First-principles data

Crystal & Theory & Interface energy [J/m²] \\
\hline
NbSi$_2$ in contact with α-Ga$_2$O$_3$(0001) & r2SCAN & -0.28 \\